Crystal  System  Theory  Remark  Core-level Hf 4f7/2 binding-energy shift (relative to the substrate's own line) [eV]  Initial-state part of the Hf 4f7/2 shift (relative to the substrate's own line) [eV]  Final-state (screening) part of the Hf 4f7/2 shift (relative to the substrate's own line) [eV]
bare monoclinic HfO2(001)  surface Hf atom (bonded to 5 O, and to Cl of the adsorbate; 0.7 Å below the adsorbate-free surface's top heavy atom) beside reacted TaCl5 (split into Cl4Ta (on Hf and O) and Cl (on Hf)), coverage 0.95 per nm²  r2SCAN ΔSCF on r2SCAN+rVV10 geometries  its lab check passed, but had no case like this; the surface is metastable, as it has a lower form; other products may be lower; less sure for a transition metal in a compound  0.20  0.14  0.06